Simulation summary

Crystal & Space group & Method & Theoretical E$_g$ [eV] \\
\hline
inverse Heusler Mn$_2$FeAl & F-43m & HSE12 & 0.00 \\
SnSiS4 & I-4 & DFT-r2SCAN & 2.73 \\